At the DFT (r2SCAN) level, SrEuSe2 [P4/mmm, #123] shows an electronic DOS in a window of about ±0.2 eV centered on the Fermi energy of 0.197 states/eV per atom, a Fermi-surface average of vF of 1.326 10⁵ m/s, a spin polarization near the Fermi level of 93.96 % and a maximum spin magnetic moment on a single atom of 6.865 μB. At the DFT (PBEsol) level, HfZnO3 [R3c, #161] (sheared by +4.5% between the [11-20] and [0001] axes) shows a ⟨dNN⟩ of 1.996 angstrom, a shortest Zn–neighbor distance in the first coordination shell of 1.976 angstrom and a largest Zn–ligand distance in the first coordination shell of 2.007 angstrom.